Computed values

Compound, Symmetry, experimental value, Theory, Remark, Formation energy from the elements [eV per atom]
NiBa2Ge3, Fddd, -, DFT (PBE), -, -0.5
MnW, R-3m, -, r2SCAN meta-GGA, not the ground state; doubtful: it includes the strain energy of another functional's geometry, 0.4
β-Sn3N4, -, -, r2SCAN meta-GGA, -, 0.2
Hf3SnPb2O9, P4/mmm, -, MACE-MPA-0 (machine-learned potential), -, -2.7
LiMnPO4, Pnma, -, DFT (PBEsol), not the ground state, -2.2
ZnNb3, Pmm2, -, vdW-DF-cx, -, 0.1
Co2Pd, C2/m, -, DFT (PBE), -, 0.1
HNiO2, C2/m, "HNiO2 (phase not stated): formation enthalpy -391.2 kJ/mol, or -1.014 eV/atom (298 K)", DFT (PBEsol), -, -1.0
AlGaIn2O6, R3, -, DFT (PBEsol), -, -2.1
Ge3SiO8, C2/m, -, DFT (PBEsol), doubtful: it includes the strain energy of another functional's geometry, -2.0
CrVFeO4, Imma, -, PBE+U, -, -2.2
FeLaTe3, Pm-3m, -, SevenNet-l3i5 (machine-learned potential), -, -0.5
Ti3HfSi4, Pm, -, DFT (PBE), doubtful: it includes the strain energy of another functional's geometry, -0.8
InB3N2P2, P2_1/m, -, PBE+D3, doubtful: it includes the strain energy of another functional's geometry, 0.0
Ni5Mg2B2Ge, P4/mbm, -, DFT (PBE), -, -0.3
RuO2, I4_1/amd, "RuO2 (tetragonal, P42/mnm): formation enthalpy -305 kJ/mol (298 K)", DFT (PBE), doubtful: it includes the strain energy of another functional's geometry, -0.8
B2NAs, P-6m2, -, DFT-LDA, -, 0.6
TiReSe4, P-6m2, -, PBE+D3(BJ), -, -0.6
HfSnS4, P-3m1, -, PBE+D3(BJ), -, -1.1
Sc4AsN3, Cm, -, LAK, doubtful: it includes the strain energy of another functional's geometry, -1.5
MgNi3O4, Pm-3n, -, DFT (PBE), -, -1.2
Ga2Ni3Ti3B, Amm2, -, DFT (PBE), doubtful: it includes the strain energy of another functional's geometry, -0.3
TiCoAl2, P4/mmm, -, DFT (PBE), -, -0.5
Be3PbS2Se2, R3m, -, DFT (PBEsol), -, -0.7